nitrided SiO2/Si(110), Si atom (bonded to 4 O at 1.60 to 1.63 Å; 2.4 Å into the amorphous SiO2 from the interface) in a stack by PBEsol ΔSCF on HSE06 geometries (remark: atoms' shifts narrowly missed their lab check; one small model of the interface; the frozen core made Si's shifts 12% too large in test molecules; includes this model's interface dipole) → core-level shift (CLS) of Si 2p from its mean binding energy at interior sites of the silicon layer 3.21 eV, Si 2p XPS shift (initial-state part, referenced to the average peak position inside the Si) 1.24 eV, final-state (relaxation) component of the Si 2p chemical shift referenced to the mean peak position inside the silicon 1.97 eV